At the PBEsol level, VNbO4 (space group Pmma) (no spin) shows a ΔE with respect to the FM-initialized state of 65.51 meV per V atom.
According to PBEsol, Al1 V3 (space group Pm3̄n, cubic) (spin-paired calculation) (remark: doubtful: it includes the strain energy of another functional's geometry) has a ΔE with respect to the FM-initialized state of -0.22 meV per V atom.
According to r2SCAN, WVO4 (space group P21/c) (no spin) (remark: doubtful: it includes the strain energy of another functional's geometry) has a ΔE with respect to the FM-initialized state of 598.4 meV per V atom.
At the SCAN level, Ga1 Sn1 V6 (space group Pm3̄, cubic) (↑↓↑↓ spin stacking of (111) planes) (remark: doubtful: it includes the strain energy of another functional's geometry) shows a ΔE with respect to the FM-initialized state of 2.62 meV per V atom.